DFT results

We ran r2SCAN on LiZn2 (P6/mmm) and found that its V/N is 14.6 Å³ per atom.